compound, symmetry, theory, heat of formation [eV/atom]
L-SbOF, Pnma, r2SCAN+D4, -1.93